Simulation summary

Compound, Space group, Functional, Mean atomic volume [A^3/atom]
SSc4Se5, "C2/m, No. 12", DFT-HSE06, 23.8